When La2TaSbO8 (space group Cm) ((010) biaxial strain, ε = +1%) is calculated with r2SCAN meta-GGA (remark: doubtful: it includes the strain energy of another functional's geometry), the strain energy per atom is 0.202 meV/atom. We ran revPBE on HfCr2 (space group Fd-3m) and found that its computed electronic band gap is 0.00 eV. When rock-salt CsF is calculated with DFT (PBEsol), the me* is 0.40 m_e. When Rh (space group P63/mmc) is calculated with DFT (PBEsol), the near-Fermi-level density of states (DOS, window half-width ≈ 0.2 eV) is 1.479 states/eV per atom and the ⟨vF⟩ is 4.150 10⁵ m/s. When TiTa3Co8 (space group P3m1) (+1.5% strain along [0001], no Poisson relaxation) is calculated with DFT-LDA, the ⟨dNN⟩ is 2.448 Å, the shortest Co–neighbor distance in the first coordination shell is 2.304 Å and the maximum first-shell bond length around cobalt is 2.356 Å. We ran revPBE on a free-standing 2D crystal of SnSe (strained +2% along both in-plane axes) and found that its ionization energy is 4.68 eV. We ran r2SCAN meta-GGA on Sr2InTaO6 (space group P4/mmm) and found that its volumetric mass density is 6.821 g/cm³, its ⟨dNN⟩ is 2.150 Å, its lattice parameter a is 4.079 Å, its c lattice constant is 8.298 Å and its ⟨dNN⟩ (Ta site, 6-fold coordination) is 2.004 Å. When TaVH (space group Cm) is calculated with r2SCAN meta-GGA (remark: doubtful: it includes the strain energy of another functional's geometry), the enthalpy of formation is -0.15 eV atom⁻¹. We ran r2SCAN meta-GGA on BeZnSTe (space group Cm) ((001) biaxial strain, ε = -0.8%) and found that its me* is 0.38 m_e. We ran HSE06@PBE on GeSi3O8 (space group C2) (-1.5% strain applied along the [010] axis) and found that its computed direct band gap is 6.751 eV. When Sn2S2SeTe (space group P3m1) ((0001) biaxial strain, ε = -1%) is calculated with PBE+D3, the near-Fermi-level density of states (DOS, window half-width ≈ 0.2 eV) is 0.249 states/eV per atom, the strain energy per atom is 1.881 meV/atom and the mean in-plane stress σ∥ (positive = tensile) is -1.062 GPa. We ran BLYP on a free-standing 2D crystal of WAsBr (strained +0.5% along both in-plane axes) and found that its computed electronic band gap is 0.66 eV. We ran DFT (PBEsol) on HgZnSeTe (space group R3m) and found that its volume is 28.3 Å³ per atom. When KNbO3 (space group P4mm) (+1.6% strain applied along the [100] axis) is calculated with GW (G0W0@LDA), the computed direct band gap is 3.654 eV. When LiRhF6 (space group R-3) is calculated with DFT (PBE), the near-Fermi-level density of states (DOS, window half-width ≈ 0.2 eV) is 0.769 states/eV per atom, the spin polarization near EF is -99.96 % and the largest single-site spin moment (m_max) is 1.156 μ_B. When Zr3GeO8 (space group Pmmm) is calculated with SevenNet-0 (machine-learned potential), the bulk modulus B is 193 GPa.